GaP (F-43m) with S on 3.12% of the P sites (7.7×10²⁰ cm⁻³), periodic array of neutral dopants, at the undoped r2SCAN lattice, no spin-orbit coupling by r²SCAN (remark: not checked against measurements) -> energy of the conduction valley at L relative to the band edge (undoped host) 0.184 eV, change on doping in the energy of the conduction valley at L relative to the band edge 0.035 eV, energy of the conduction valley at Γ relative to the band edge (undoped host) 0.486 eV, change on doping in the energy of the conduction valley at Γ relative to the band edge -0.016 eV
AlSb (F-43m) with 6.25% of the Sb atoms replaced by S (1.1×10²¹ cm⁻³), periodic array of neutral dopants, at the undoped r2SCAN+rVV10 lattice, no spin-orbit coupling by LAK on r²SCAN geometries (remark: not checked against measurements; its carriers are neither clearly free nor bound) -> energy of the conduction valley at L relative to the band edge (undoped host) 0.216 eV, energy of the conduction valley at Γ relative to the band edge (undoped host) 0.706 eV
tellurium-doped GaSb (F-43m) with a dopant concentration of 2.7×10²⁰ atoms/cm³ (1.56% of the antimony replaced), periodic array of neutral dopants, at the undoped r2SCAN+rVV10 lattice, no spin-orbit coupling by LAK on r²SCAN geometries (remark: not checked against measurements) -> energy of the conduction valley at L relative to the band edge (undoped host) 0.129 eV, change on doping in the energy of the conduction valley at L relative to the band edge 0.043 eV, energy of the conduction valley at 0.81 of the way from Γ to X relative to the band edge (undoped host) 0.464 eV, change on doping in the energy of the conduction valley at 0.81 of the way from Γ to X relative to the band edge 0.039 eV
AlSb (F-43m) with Si on 6.25% of the Al sites (1.1×10²¹ cm⁻³), periodic array of neutral dopants, at the undoped r2SCAN+rVV10 lattice, no spin-orbit coupling by LAK on r²SCAN geometries (remark: not checked against measurements; its carriers are neither clearly free nor bound) -> energy of the conduction valley at L relative to the band edge (undoped host) 0.216 eV, energy of the conduction valley at Γ relative to the band edge (undoped host) 0.706 eV
SiGe (F-43m) with 6.25% of the Si atoms replaced by Zn (1.5×10²¹ cm⁻³), ordered alloy, periodic array of neutral dopants, at the undoped r2SCAN lattice, no spin-orbit coupling by TASK on r²SCAN geometries (remark: not checked against measurements) -> energy of the conduction valley at L relative to the band edge (undoped host) 0.541 eV, change on doping in the energy of the conduction valley at L relative to the band edge 0.048 eV